DFT results

Formula	Space group	System	Method	Remark	Result
monoclinic (P21/c) Hf0.5Zr0.5O2 with Co on 9.38% of the cation sites and compensating vacancies on 4.69% of the O sites	-	stress-free, one quasi-random Zr15Hf14Co3O61 cell	HSE06 on r2SCAN+rVV10 geometries	not checked against measurements	calculated bandgap energy (counting any defect levels) 4.2 eV
reaction Ru(CH3C(CH)CHC(CH2)CH3)(dmpd)* → Ru(dmpd)* + CH3C(CH)CHC(CH2)CH3* on Ru(10-15)	-	dmpd: 2,4-dimethylpentadienyl	rev-vdW-DF2	this method missed its lab check; the barrier may be far too high, as the path may not begin at the reactant's lowest pose	transition-state energy relative to the adsorbed reactant 1.10 eV
Ru at the Σ13 (431)[-111] symmetric tilt grain boundary in fcc Cu	-	substituting on the most compressed Cu site, one solute atom per 0.98 nm²	r2SCAN	this method missed its lab check	energy of the segregated solute minus that of the solute on a substitutional site in bulk Cu 0.09 eV
bulk SiGe (F-43m) in which 3.12% of the germanium sites are occupied by antimony (impurity density 7.3×10²⁰ cm⁻³)	-	ordered alloy, periodic array of neutral dopants, at the undoped r2SCAN lattice, no spin-orbit coupling	LAK on r2SCAN geometries	the same calculation in HSE06 missed its lab check	optical effective mass of the undoped host in the rigid-band approximation at the same electron concentration 0.376 m_e; unscreened Drude plasma frequency of the pure host with equivalent rigid-band electron doping 1.64 eV
the aqueous cleavage of the Si-N bond of Si(NH2)2(OH)-NHSiH3 (a cluster model of silicon nitride) by water (helped by H2PO4⁻)	-	3 further explicit waters, etchant at 1 mol/L, associative path	ωB97M-V/C-PCM//B3LYP-D4	this method missed its lab check; in ωB97M-V/SMD it lies below a neighboring minimum, so is no barrier from that side	fourth transition-state free energy with respect to infinitely separated reactants (hydrogen transfer, 25 °C) -5.5 kJ mol⁻¹
Ni1 Si1	Pnma	MnP-type structure, axes b < a < c, in shear on (010) along [100], other stresses relaxed	r2SCAN	-	strain normal to the shear plane at 16.4% shear strain 5.7 %; strain normal to the shear plane at 17.5% shear strain 6.6 %; strain normal to the shear plane at 18.4% shear strain 7.5 %; strain normal to the shear plane at 19.2% shear strain 16.1 %; strain normal to the shear plane at 21% shear strain 16.9 %
monoclinic (P21/c) Hf0.5Zr0.5O2 with Te on 3.12% of the cation sites	-	stress-free, one quasi-random Zr16Hf15TeO64 cell	LDA	not checked against measurements	shortest axis of the pseudocubic unit cell 5.079 Å; intermediate edge length of the pseudocubic cell 5.164 Å; longest pseudocubic lattice parameter 5.246 Å
rutile cell of 8 TiO$_2$ formula units with 1 Ti replaced with Mg and 2 H inserted interstitially	-	lowest arrangement found, stress-free, space group Cm, the ideal rutile cell's axes a ≤ b, single domain at 0 K and fixed strain	r2SCAN+rVV10 with PBEsol's Born charges and ε∞	this method missed its lab check; undoped rutile TiO2 comes out much too soft	average static dielectric constant 58.3; static relative permittivity along the a axis 42.6; zero-frequency dielectric constant for E ∥ b 42.7; c-axis static dielectric constant 89.5
reaction NH$_3$(a) → NH$_2$(a) + H(a) on IrSi(011), Si termination, b < a < c axis convention	-	-	rev-vdW-DF2	not checked against measurements	reaction energy for separately adsorbed reactants and products -0.02 eV
bare Mo(110) versus AlN(0001), with NH$_2$ on three in four of the top Al atoms and NH$_3$ on the rest	-	initial uptake of MoCl5 after the inhibitor bis(dimethylamino)dimethylsilane (100 Pa; a full layer wherever it stays), precursor at 10 Pa	transition-state theory on rev-vdW-DF2//r2SCAN+rVV10 (no better than guessing on published processes)	this method missed its lab check on sticking probabilities; first steps on ideal surfaces, not a film's selectivity; this approach missed its lab check on selectivity; uptake on AlN may be too low; uptake on Mo(110) is rough	log10 of the uptake rate ratio of Mo(110) to AlN at 250 °C 4.6; log10 of the uptake rate ratio of Mo(110) to AlN at 400 °C 4.7; log10 of the uptake rate ratio of Mo(110) to AlN at 550 °C 4.7
reduced-density amorphous InGaZnO$_4$ (ρ = 4.75 g cm⁻³)	-	O atom (bonded to 1 In, 1 Ga and 1 Zn; 2.82 Å from the defect) at an O vacancy holding one H (charge +1; as H on metal; the missing O was bonded to 2 In, 1 Ga and 1 Zn; nearest metals Ga at 2.0 Å, In at 2.0 Å, In at 2.5 Å, Zn at 2.8 Å and Zn at 3.5 Å)	LAK on r2SCAN geometries	such values missed their lab check; a learned potential made the glass	¹⁷O NMR quadrupolar coupling parameter C_Q 5.09 MHz
GaSb	F-43m	coherent twin boundary on (111), a rotation twin, under 2% tensile biaxial strain in the plane	HSE06 on r2SCAN geometries	-	potential energy offset for electrons across the fault, cation-face side minus anion-face side -0.003 eV
gaseous AlH(NMe2)⁻	-	singlet, anion of: (dimethylamido)hydridoaluminium	ωB97X-D3(BJ)	-	q$_{Hirshfeld}$(Al) -0.27 e; partial charge (Hirshfeld) of the lone H on central Al -0.26 e; Hirshfeld group charge q(NMe₂) -0.47 e
Si$_{28}$B$_6$P$_4$O$_{75}$ model of BPSG with three B and two P for every 14 Si	-	reaction Si-O + H2O → Si-OH + H-O of one molecule with one Si-O bond, at one 1.62 Å bond picked for a low transition state, with the attacked Si bonded to 4 O, and the leaving O to 2 Si at an angle of 144° to the bond, at the transition state	r2SCAN+rVV10	the glass is a bond-switching model	imaginary frequency (rest of the glass fixed) 960 cm-1; Si–O distance (attacked atom to leaving atom) 1.92 Å; Si···O separation of the attacked centre and the guest molecule's O 1.73 Å; separation between the incoming molecule's O and the transferred H 1.19 Å; interatomic distance between the departing O and the migrating H 1.24 Å
gaseous GeF2I2	-	name: difluorodiiodogermane	ωB97X-D3(BJ)	-	energy of zero-point vibrations 0.176 eV; minimum harmonic frequency ω$_{min}$ 70 cm-1; ω$_{max}$ (harmonic) 741 cm-1
C on O's site with added F near the interface of amorphous SiO2 on amorphous InGaZnO4 (model 2)	-	2.0 Å into the amorphous InGaZnO4 from interface 1	HSE06	one site in one model	net spin moment of the cell at charge +1 0.00 Bohr magnetons
elementary step N$_2$H$_4$* + O* ⟶ NH$_2$NH* + OH* on O-precovered Mo(110) at 10.7 O per nm²	-	1.12 nm² cell	r2SCAN+rVV10//rev-vdW-DF2	not checked against measurements; the layer has a lower arrangement that the search missed	reaction energy for separately adsorbed reactants and products -0.30 eV
single gas-phase pair of neutral Fe and Re atoms	-	lowest electronic state found, relative to the separate atoms	scalar-relativistic Hartree-Fock	not checked against measurements	interatomic potential energy U(r) at r = 0.3 Å 10664.8 eV; interatomic potential energy U(r) at r = 0.35 Å 7063.5 eV; interatomic potential energy U(r) at r = 0.4 Å 4774.0 eV; interatomic potential energy U(r) at r = 0.45 Å 3325.7 eV; interatomic potential energy U(r) at r = 0.5 Å 2382.7 eV; interatomic potential energy U(r) at r = 0.6 Å 1286.4 eV
gas-phase reaction TeF2 + H2O → TeF(OH) + HF	-	-	r2SCAN-D4//PBE0-D3(BJ)	not checked against measurements	ΔH$_{rxn}$ at 298 K 4.6 kJ mol⁻¹
gaseous ReS⁻	-	quintet, anion of: rhenium monosulfide	ωB97X-D3(BJ)	-	q$_{Hirshfeld}$(Re) -0.43 e; q$_{Hirshfeld}$(S) -0.57 e; spin population (Hirshfeld) of the rhenium atom 3.72; spin population (Hirshfeld) of the sulfur atom 0.28
α-Si$_3$N$_4$	-	B interstitial defect	HSE06	a lower state may be missing; the host's gap may be too narrow; this method missed its lab check	transition level ε(+3/+2) measured from the VBM 1.61 eV; transition level ε(+3/+2) measured down from the CBM 4.52 eV; transition level ε(-1/-3) measured from the VBM 4.05 eV; transition level ε(-1/-3) measured down from the CBM 2.09 eV
aqueous conversion of [La(OH)(H2O)7]²⁺ (dodecahedral, singlet) to [La(OH)(H2O)6]²⁺ (pentagonal bipyramidal, singlet)	-	balanced by liquid water	ωB97M-V/SMD//B3LYP-D4 with no outer waters	not checked against measurements	standard Gibbs free energy change at 25 °C 3.3 kJ mol⁻¹
the gas-phase dissociative ionization e⁻ + TiF(OH)3 → TiF(OH)2⁺ + OH + 2 e⁻	-	-	ωB97M-V//ωB97X-D3(BJ)	not checked against measurements	reaction threshold energy from thermochemistry at 0 K 12.43 eV
polar o-ZrO$_2$ with 6.25% of the cations replaced by Lu and 1.56% of the O sites left vacant as compensation	-	(111) film at -2% biaxial strain, one quasi-random Zr30Lu2O63 cell	HSE06 on r2SCAN+rVV10 geometries	not checked against measurements	calculated bandgap energy (counting any defect levels) 4.8 eV